DFT results

Si0.5Ge0.5(100)-(2×1), with one H on each dimer atom, C atom (bonded to 3 H and N; one of 2 alike) of intact adsorbed 1,3-dimethylimidazol-2-ylidene, coverage 0.82 per nm²
functional: HSE06 ΔSCF on r²SCAN+rVV10 geometries
remark: one random arrangement of the alloy; at best metastable, as a reacted form is lower; a bond of the surface opens
core-level C 1s binding energy (from the vacuum level of the adsorbate-free surface, calibrated to one measured line): 291.70 eV

bare Ru(0001) slab, C atom (bonded to 3 H and C; one of 3 alike) of intact adsorbed GaEt3, coverage = 0.99/nm2
functional: r²SCAN ΔSCF on r²SCAN+rVV10 geometries
remark: its lab check passed, but had no case like this; at best metastable, as a reacted form is lower
core-level C 1s binding energy (from the Fermi level, calibrated to one measured line): 284.43 eV

clean (0001)-oriented α-Al2O3 surface, C atom (bonded to H and 2 C) of intact adsorbed thiophene, coverage = 0.73/nm2
functional: HSE06 ΔSCF on r²SCAN+rVV10 geometries
remark: its lab check passed, but had no case like this
core-level C 1s binding energy (from the vacuum level of the adsorbate-free surface, calibrated to one measured line): 290.60 eV

clean (001)-oriented C54 TiSi2 surface, C atom (bonded to 3 H and C, and to Ti of the surface) of intact adsorbed C2H6, coverage = 0.64/nm2
functional: r²SCAN ΔSCF on r²SCAN+rVV10 geometries
remark: its lab check passed, but had no case like this; the thin slab distorts; the surface is metastable, as it has a lower form
core-level C 1s binding energy (from the Fermi level, calibrated to one measured line): 285.39 eV

amorphous SiO2 after drying, with 1.4 free OH/nm² and exposed, strained Si centers, C atom (in C5H5Mg; bonded to H, 2 C and Mg; one of 5 alike) of reacted MgCp2 (split into C5H5Mg (on O) and C5H5 (on Si)), coverage = 0.69/nm2
functional: r²SCAN ΔSCF on r²SCAN+rVV10 geometries
remark: its lab check passed, but had no case like this; one small patch, and a learned potential made the glass; the surface is metastable, as it has a lower form; other products may be lower
core-level C 1s binding energy (from the vacuum level of the adsorbate-free surface, calibrated to one measured line): 290.25 eV

Si-terminated bare CoSi2(111) surface (outermost trilayer Si-Co-Si), C atom (in C4H12NSi; bonded to 2 H, N and C; one of 2 alike) of reacted SiH3(NEt2) (split into C4H12NSi (on Co and Si) and H (on Co and Si)), coverage = 0.91/nm2
functional: r²SCAN ΔSCF on r²SCAN+rVV10 geometries
remark: its lab check passed, but had no case like this; other products may be lower
core-level C 1s binding energy (from the Fermi level, calibrated to one measured line): 285.59 eV

bare monoclinic ZrO2(-111), C atom (bonded to 3 H and C) of intact adsorbed EtOH, coverage 0.75 per nm²
functional: HSE06 ΔSCF on r²SCAN+rVV10 geometries
remark: its lab check passed, but had no case like this
core-level C 1s binding energy (from the vacuum level of the adsorbate-free surface, calibrated to one measured line): 290.42 eV

bare RuAl(110), C atom (bonded to 2 H, C and S) of intact adsorbed EtSH, coverage 1.00 per nm²
functional: PBEsol ΔSCF on r²SCAN+rVV10 geometries
remark: its lab check passed, but had no case like this; at best metastable, as a reacted form is lower
core-level C 1s binding energy (from the Fermi level, calibrated to one measured line): 285.09 eV

gaseous bis(trimethylsilyl)tellurium (Te(SiMe3)2), C atom (bonded to 3 H and Si; one of 6 alike), molecule in isolation
functional: r²SCAN ΔSCF on r²SCAN+rVV10 geometries
remark: its lab check passed, but lacked some of these elements
core-level C 1s binding energy (from the vacuum level, calibrated to one measured line): 289.74 eV
core-level C 1s binding-energy shift (relative to C bonded to 4 H in gaseous CH4): -1.10 eV
initial-state part of the C 1s shift (relative to C bonded to 4 H in gaseous CH4): 0.02 eV
final-state (screening) part of the C 1s shift (relative to C bonded to 4 H in gaseous CH4): -1.12 eV

clean (001)-oriented monoclinic HfO2 surface, C atom (in C5H7O2; bonded to O and 2 C; one of 2 alike) of reacted acetylacetone (enol) (split into C5H7O2 (on Hf) and H (on O)), coverage = 0.95/nm2
functional: PBEsol ΔSCF on r²SCAN+rVV10 geometries
remark: its lab check passed, but had no case like this; the surface is metastable, as it has a lower form; other products may be lower; less sure, as electrons probably drifted into a level that the hole pulls down
core-level C 1s binding energy (from the vacuum level of the adsorbate-free surface, calibrated to one measured line): 293.04 eV

hydrogen-passivated Si(100)-2×1 surface with a single H on every dimer atom, C atom (in C5H6F3O2; bonded to 3 H and C) of reacted trifluoroacetylacetone (enol) (turned into C5H6F3O2 (with H from the slab, on Si)), coverage = 0.85/nm2
functional: PBEsol ΔSCF on r²SCAN+rVV10 geometries
remark: its lab check passed, but had no case like this; other products may be lower
core-level C 1s binding energy (from the vacuum level of the adsorbate-free surface, calibrated to one measured line): 289.92 eV

bare Cu(100) slab, C atom (in C3H9Si; bonded to 3 H and Si; one of 3 alike) of the adsorbed product of the step SiMe3(NMe2) → SiMe3* + NMe2*, coverage = 0.99/nm2
functional: RPBE ΔSCF on r²SCAN+rVV10 geometries
remark: its lab check passed, but had no case like this; the product may have lower forms
core-level C 1s binding energy (from the Fermi level, calibrated to one measured line): 283.80 eV